Q: What does r²SCAN+rVV10 give for Fd-3m C(111) on P63mc ZnS(0001)B [4H polytype], fit 2?
A: The minimum atom–atom distance between film and substrate is 1.84 Å.

Q: What does r²SCAN+rVV10 give for tetragonal V₅Si₃(100) deposited on cubic CaO(100)?
A: The minimum atom–atom distance between film and substrate is 2.02 Å and the interface dipole potential is 2.76 eV.

Q: What does r²SCAN+rVV10 give for fcc Pt(111) deposited on trigonal SiO₂(101̄0), lattice match 3?
A: The minimum atom–atom distance between film and substrate is 1.99 Å.

Task: estimate the r²SCAN+rVV10 result for bcc Ta(111) deposited on tetragonal BaMoO₄(001).
Answer: minimum atom–atom distance between film and substrate 1.91 Å and interface dipole potential 0.750 eV